* L12 Ni3In, under +5.4% shear between [110] and [001]: DFT-r2SCAN mean distance to the closest neighbouring atom 2.566 angstrom, minimum distance from Ni to its nearest neighbors 2.566 angstrom, maximum distance from Ni to its first-shell neighbors 2.666 angstrom
* RhPt5 intermetallic (Cmmm), same cell size and shape as RhRu5: DFT-r2SCAN mean distance to the closest neighbouring atom 2.663 angstrom, mean distance between the platinum site and the 12 closest atoms 2.679 angstrom
* InAl3N3As (Cm), same cell size and shape as InAl3N3P: DFT-PBEsol mean distance to the closest neighbouring atom 1.946 angstrom, mean distance between the arsenic site and the 4 closest atoms 2.444 angstrom
* K2CO3 (P21/m), same cell size and shape as Ag2CO3: DFT-PBEsol mean distance to the closest neighbouring atom 1.684 angstrom, mean distance between the potassium site and the 3 closest atoms 2.512 angstrom